Calculated properties

C14 NbCo2 (space group P63/mmc), Ta substituting for Nb, 1 in 12 by PBEsol → energy of substitution -0.19 eV
cubic InRhZrMg (space group F-43m, #216), (110) surface, 11.6 Å thick film by LDA+SOC → surface energy per unit area 1.68 J/m²